Calculated properties

At the DD-PBE0 on HSE06 geometries level, Li at the Al position in aluminum nitride (charge -1, spin 1/2, about C3v symmetry, nucleus: Al with 4 N at 1.89 to 1.91 Å, 2.83 Å from the atom with the most spin) shows an aluminum-27 nuclear quadrupole coupling eQV_zz/h of 2.09 MHz and a Voronoi spin population of the atom of -0.003 electrons.

According to DD-PBE0 on HSE06 geometries, N on O's site next to N on O's site in θ-Al2O3 (C2/m) (charge +1, spin 1/2, on the O site with 3 Al at a mean 1.79 Å and the O site with 3 Al at a mean 1.79 Å, about C2h symmetry, nucleus: Al with 3 O at 1.73 to 1.76 Å and 1 N at 1.99 Å, 1.99 Å from the atom with the most spin, mean of 4 alike) (remark: this charge is never the stable one) has an aluminum-27 nuclear quadrupole coupling eQV_zz/h of 13.3 MHz and a Voronoi spin population of the atom of 0.031 electrons.